Formula & Symmetry & Case & Method & Result \\
\hline
L21 FeCo$_{2}$Ga & - & germanium substitutional on gallium ($\mathrm{Ge_{Ga}}$), 1/8 substitution & r²SCAN & density of states within about 0.4 eV of the Fermi level 0.397 states/eV per atom; spin polarisation near the Fermi level -8.22 %; net spin moment of the cell 41.62 μB; largest spin moment on one atom 2.980 μB \\
B2 CoAl & Pm-3m & - & v2-sregTM & density of states within about 0.4 eV of the Fermi level 0.480 states/eV per atom \\
Fe6AlGe & P-6m2 & - & PBEsol & density of states within about 0.4 eV of the Fermi level 0.851 states/eV per atom; spin polarisation near the Fermi level -14.90 %; largest spin moment on one atom 2.134 μB \\
Mg3Hf2 & R-3m & Zr substituting for Hf, 1 in 14 & PBEsol & density of states within about 0.4 eV of the Fermi level 0.660 states/eV per atom \\
BaZnIn$_{3}$ & I4mm, no. 107 & aluminum substitutional on zinc ($\mathrm{Al_{Zn}}$), 1/5 substitution & r²SCAN & density of states within about 0.4 eV of the Fermi level 0.323 states/eV per atom \\
PtPdGe & P4/nmm & - & MGGAC & density of states within about 0.4 eV of the Fermi level 0.209 states/eV per atom \\
ZrMo$_{3}$C$_{2}$N$_{2}$ & C2/m, no. 12 & - & r2SCAN+rVV10 & density of states within about 0.4 eV of the Fermi level 0.283 states/eV per atom \\
Ba$_{8}$La & I4/mmm, no. 139 & neutral barium monovacancy ($\mathrm{V_{Ba}}$) (next to 11 Ba and 1 La), supercell size: 27 atoms & WC & density of states within about 0.4 eV of the Fermi level 1.453 states/eV per atom \\